hydroxylated α-cristobalite SiO2(101) with 4.9 single silanols per nm², reaction O-SiHCl2* + OH → O-SiHCl(OH)* + Cl (ligand's substitution by a radical; following O-H* + SiHCl3 → O-SiHCl2* + HCl; the grafted Si is bonded to one O of the surface), lateral cell area of 1.63 nm² by RPBE//r2SCAN+rVV10 (remark: not checked against measurements; an electron probably moves on adsorption; the surface has already gained unpaired spins) => adsorption energy prior to reaction, negative for binding -0.98 eV
H-terminated Ge(001)-(2×1), reaction Ga(CH3)3(g) + H* → Ga(CH3)2* + CH4(g) (exchange with a surface group; the two bonds swap partners) at a surface Ge atom, lateral cell area of 2.56 nm² by ωB97M-V//r2SCAN+rVV10 with a CCSD(T) cluster correction (remark: not checked against measurements) => adsorption energy prior to reaction, negative for binding -0.51 eV, energy of the separated products relative to the separated reactants -1.15 eV, energy of the adsorbed products relative to the separated reactants, before desorption -1.36 eV, energy required to desorb the gaseous product 0.21 eV
2×1-reconstructed Si(100) surface with each dimer atom capped by a single hydrogen atom, reaction Si-H* + P(NMe2)3 → Si-P(NMe2)2* + HNMe2 (ligand exchange on a hydrogen-ended surface), lateral cell size 1.18 nm² by RPBE//r2SCAN+rVV10 (remark: not checked against measurements) => adsorption energy prior to reaction (negative values indicate binding) 0.32 eV, reaction energy with reactants and products at infinite separation 0.13 eV, E(separated products) − E(separated reactants) at the best site found 0.02 eV
β-Si3N4(10-10) with 4.5 NH2 and 4.5 NH per nm², etch step (*N)SiF3 + H2O(g) → *NH + SiF3(OH)(g) (H2O breaking the last Si-N back bond; once the site has reacted with 2 HF; the site also has a dative bond to *NH2), 1.32 nm² cell by RPBE//r2SCAN+rVV10 (remark: not checked against measurements) => pre-reaction adsorption energy (negative = favorable) -0.21 eV, ΔE_rxn with reactants and products at infinite separation -0.71 eV
hydrogen-terminated GaN(000-1) surface, reaction GaCl(g) + H* → GaHCl* (insertion in a surface bond) at a surface N atom, H on 3 of every 4 surface atoms, 1.05 nm² slab cell by RPBE//r2SCAN+rVV10 (remark: not checked against measurements) => adsorption energy prior to reaction, negative for binding -0.67 eV, reaction energy relative to the separated reactants 0.01 eV
hydroxyl-covered α-Al2O3(0001) surface bearing 15.3 bridging OH groups nm⁻², reaction O-H* + Ta(NtBu)(NEt2)3 → O-Ta(NtBu)(NEt2)2* + HNEt2 (first ligand exchange), lateral cell area of 1.37 nm² by HSE06-D3(BJ)//r2SCAN+rVV10 (remark: not checked against measurements) => adsorption energy prior to reaction, negative for binding -1.44 eV, energy of the separated products relative to the separated reactants -1.14 eV, energy of the separated products relative to the separated reactants, at the best site found -2.08 eV, energy of the adsorbed products relative to the separated reactants, before desorption -0.44 eV